Compound; Case; Theory; Remark; Result
β-Si3N4(0001) surface with 6.0 OH/nm² and 6.0 NH/nm²; reaction O-H* + ZnEt2 → O-ZnEt* + C2H6 (first ligand exchange), lateral cell area of 1.50 nm²; HSE06-D3(BJ)//r²SCAN+rVV10; not checked against measurements; "binding energy before reaction (negative if bound) -0.62 eV; overall reaction energy, from separated reactants to separated products -1.33 eV; reaction energy at the most stable site found, from separated reactants to separated products -1.40 eV; energy change from separated reactants to products still adsorbed on the surface -1.62 eV; desorption energy of the volatile product 0.29 eV"
(0001)-oriented AlN with three-quarters of a monolayer of fluorine atoms, referenced to the topmost aluminum layer; "surface Al atom (bonded to F and 3 N; 1.7 Å below the adsorbate-free surface's top heavy atom; one of 2 alike) beside intact adsorbed ZrCl4, surface coverage 1.00 nm⁻²"; PBEsol ΔSCF on r²SCAN+rVV10 geometries; "its lab check passed, but had no case like this; the slab has an unscreened polarization field; the slab's own field lowers the top's lines by roughly 0.55 eV against the substrate's; a bond of the surface opens"; ΔBE(Al 2p3/2) vs. the substrate peak -0.32 eV